tetragonal Ni$_5$GaAs [#123] by SevenNet-0 (machine-learned potential) → E$_{form}$ -0.29 eV/atom
tetragonal Ru$_3$Co$_4$Ga [#123] by WC (remark: doubtful: it includes the strain energy of another functional's geometry) → E$_{form}$ 0.06 eV/atom
orthorhombic Ga$_4$SbAs$_3$ [#36] by r2SCAN → E$_{form}$ -0.36 eV/atom
tetragonal Ag$_8$Pb [#139] by PET-MAD-S 1.6 (machine-learned potential) → E$_{form}$ 0.05 eV/atom